With RPBE ΔSCF on r2SCAN+rVV10 geometries, we obtain for a Cl atom (in Cl3OW; bonded to W) of reacted WOCl4 (split into Cl3OW (on Ni and Si) and Cl (on Si)) on pristine NiSi(010) in the Pnma setting with b as the smallest lattice parameter (adsorbed at a surface density of 0.89 × 10¹⁴ per cm²) (remark: its lab check passed, but had no case like this; the thin slab distorts; the surface is metastable, as it has a lower form; other products may be lower) a core-level Cl 2p3/2 binding energy (from the Fermi level, calibrated to one measured line) of 198.53 eV.
With scalar-relativistic r2SCAN, we obtain for an isolated Br⁰–Tc⁰ atom pair (sign convention: + for a positive Tc end, state: lowest found) a dipole moment (0.3 Å apart) of 0.26 D, a dipole moment (0.35 Å apart) of -2.22 D, a dipole moment (0.4 Å apart) of -1.51 D, a dipole moment (0.45 Å apart) of 1.94 D, a dipole moment (0.5 Å apart) of -0.96 D and a dipole moment (0.6 Å apart) of -2.10 D.
Calculations on gaseous MoCl2(CO)3 (name: tricarbonyldichloromolybdenum) with B2GP-PLYP-D3(BJ)//ωB97X-D3(BJ) (remark: not checked against measurements) yield an anion vertical detachment energy of 4.07 eV.
With r2SCAN+rVV10//rev-vdW-DF2, we obtain for CH2CHCH adsorbed on O-precovered Mo(110) with 9.1 O atoms per nm² (slab cell with a surface area of 1.75 nm²) (remark: the same calculation in rev-vdW-DF2 missed its lab check on clean surfaces) a formation energy (against CH4(g) and H2(g)) of 2.73 eV.
With DFT-HSE06, we obtain for F_i migration in zinc-blende AlAs (F-43m) (path: the lowest for long-range travel, charge -1) (remark: not checked against measurements) a migration barrier of 1.35 eV, a migration volume (positive if pressure raises the barrier) of 1.6 Å³, a slope of the migration barrier with tensile biaxial strain in the (001) plane (minimum over orientations) of -91 meV/%, a slope of the migration barrier with tensile biaxial strain in the (001) plane (maximum over orientations) of 33 meV/%, a slope of the migration barrier with tensile strain under uniaxial stress along [110] (minimum over orientations) of -111 meV/% and a slope of the migration barrier with tensile strain under uniaxial stress along [110] (maximum over orientations) of 22 meV/%.
With DFT-PBEsol, we obtain for polar orthorhombic (Pca21) Hf0.5Zr0.5O2 with Gd on 12.5% of the cation sites and compensating vacancies on 3.12% of the O sites ((111) film at +2% biaxial strain, one quasi-random Hf14Zr14Gd4O62 cell, single domain, axis 1 the long one and 3 along the polarization as counted from fluorite) (remark: not checked against measurements; the polar phase is strongly distorted; functionals disagree widely) a piezoelectric constant e33 of -0.17 C/m².
With binary-encounter-Bethe (BEB) theory on Hartree-Fock orbitals with an ωB97M-V threshold, we obtain for gaseous ZnEt(tBu) (name: (tert-butyl)(ethyl)zinc) (remark: not checked against measurements) an electron-impact ionization rate coefficient (Maxwellian electrons, kT = 2 eV) of 5.8e-16 m³/s, an electron-impact ionization rate coefficient (Maxwellian electrons, kT = 3 eV) of 4.1e-15 m³/s, an electron-impact ionization rate coefficient (Maxwellian electrons, kT = 5 eV) of 2.5e-14 m³/s and an electron-impact ionization rate coefficient (Maxwellian electrons, kT = 10 eV) of 1.3e-13 m³/s.
With PBEsol ΔSCF on r2SCAN+rVV10 geometries, we obtain for an O atom (in C3H9AlNO; bonded to C and Al; accepting 2 H bonds from N) of the adsorbed product of the step N-AlMe(OiPr)* + NH3 → N-Al(NH2)(OiPr)* + CH4 (earlier: AlMe2(OiPr) monomer binds at N-H and loses Me as CH4) on NH2/NH-terminated β-Si3N4(0001) with 6.0 NH2 nm⁻² and 6.0 NH nm⁻² (adsorbed at a surface density of 0.67 × 10¹⁴ per cm²) (remark: its lab check passed, but had no case like this; the product may have lower forms) a core-level O 1s binding energy (from the vacuum level of the adsorbate-free surface, calibrated to one measured line) of 534.98 eV.
With r2SCAN-D4/SMD//B3LYP-D4 with no outer waters, we obtain for the [Mg(OH)(H2O)5]⁺(aq) → [Mg(OH)(H2O)4]⁺(aq) step (octahedral → TBP, both in the singlet state) (H₂O(l) used to balance the equation) (remark: not checked against measurements) a standard Gibbs energy change at 25 °C of 11.3 kJ/mol.
Calculations on the gas-phase reaction AlHMe2 + NH3 → AlMe2(NH2) + H2 with ωB97M(2)//PBE0-D3(BJ) (remark: not checked against measurements) yield a reaction enthalpy at 298 K of -87.5 kJ/mol.
With r2SCAN-D4/SMD//B3LYP-D4, we obtain for the aqueous cleavage of the Si-O bond of Si(OSiH3)2(SiH3)-OSiH3 (a cluster model of silicon's native oxide) by water (associative pathway in pure water, 3 extra explicit H2O) (remark: this method missed its lab check) a Gibbs energy of the reactant complex relative to the separated reactants (25 °C) of 25.3 kJ/mol, a Gibbs energy of the first transition state relative to the separated reactants (Si-O forms and 2 H transfers, 25 °C) of 81.8 kJ/mol, a Gibbs energy of the intermediate relative to the separated reactants (adduct, 25 °C) of 71.8 kJ/mol and a Gibbs energy of the product complex relative to the separated reactants (25 °C) of 27.8 kJ/mol.
With CCSD(T)//ωB97X-D3(BJ), we obtain for the gas-phase dissociation BMe2Br → BMe2 + Br (remark: not checked against measurements) a bond dissociation energy at 0 K of 4.54 eV.
With LAK + Boltzmann transport with a constant mean free path, we obtain for YPt2Si (Pnma) (crystal structure from r²SCAN, lattice constants ordered c < b < a) (remark: the same calculation in r2SCAN missed its lab check) an ordinary weak-field Hall coefficient at 295 K (negative if electron-like) (field along a) of -3.49 ×10⁻¹⁰ m³/C, an ordinary weak-field Hall coefficient at 295 K (negative if electron-like) (field along b) of -6.47 ×10⁻¹⁰ m³/C, an ordinary weak-field Hall coefficient at 295 K (negative if electron-like) (field along c) of -4.02 ×10⁻¹⁰ m³/C and an ordinary weak-field Hall coefficient at 295 K (negative if electron-like) (averaged over directions) of -4.66 ×10⁻¹⁰ m³/C.
Calculations on a surface Hf atom (bonded to 6 O, and to O of the adsorbate; 1.9 Å below the adsorbate-free surface's top heavy atom; one of 2 alike) beside intact adsorbed MeSO3H on monoclinic HfO2(-111) hydroxylated to 2.3 bridged and 2.3 terminal OH groups/nm² (adsorbed at a surface density of 0.76 × 10¹⁴ per cm²) with r2SCAN+rVV10 (remark: at best metastable, as a reacted form is lower) yield a shortest bond length Hf-O of 2.02 Å, a longest bond length Hf-O of 2.26 Å and a bond length Hf-O (to the adsorbate) of 2.39 Å.
With DFT-HSE06, we obtain for a defect pair of hydrogen in an interstitial position and carbon incorporated on the oxygen sublattice in α-quartz SiO2 (charge 0, spin 1/2, about C1 symmetry, nucleus: Si with 3 O at 1.61 to 1.62 Å and 1 C at 1.80 Å, 1.8 Å from the atom with the most spin, mean of 2 alike) a net spin on the atom (in its Voronoi cell) of 0.020 electrons, a net s spin on the atom (in its PAW sphere) of -0.005 electrons, a net p spin on the atom (in its PAW sphere) of -0.004 electrons and a net d spin on the atom (in its PAW sphere) of 0.009 electrons.
Calculations on the gas-phase reaction Ga(SiMe3)Cl2 → GaCl2 + SiMe3 with a collision-limit estimate on ωB97M(2)//PBE0-D3(BJ) (remark: not checked against measurements) yield a log10 of an upper bound on the high-pressure rate constant in s⁻¹ (200 °C) of -15.9, a log10 of an upper bound on the high-pressure rate constant in s⁻¹ (300 °C) of -9.9 and a log10 of an upper bound on the high-pressure rate constant in s⁻¹ (400 °C) of -5.7.